low-density amorphous InGaZnO₄ (5.53 g/cm³), Zn atom (bonded to 4 O at 1.92 to 1.99 Å) (the lower in coupling of 2 such), quenched sample no. 6, free of defects
functional: r2SCAN
remark: such values missed their lab check; a learned potential made the glass
zinc-67 quadrupolar coupling C_Q: -15.7 MHz
ηQ: 0.44